Q: What does r2SCAN on r2SCAN+rVV10 geometries give for a surface N atom (bonded to 2 Si, and to Hf of the adsorbate; 1.4 Å below the adsorbate-free surface's top heavy atom) beside the adsorbed product of the step Hf-N-H* + Ti(NMe2)4 → Hf-N-Ti(NMe2)3* + HNMe2 (earlier: HfCl4 binds at N-H and loses Cl as HCl, then NH3 replaces the grafted group's Cl with NH2, releasing HCl (three times)) on Si₃N₄(0001) (β phase, NH₂: 6.0 nm⁻², NH: 6.0 nm⁻²) (coverage 0.67 per nm²) (remark: the product may have lower forms)?
A: The ground-state Bader charge of N is -2.18 e and the Bader charge on N in the core-hole state, including the charge of the hole is -1.64 e.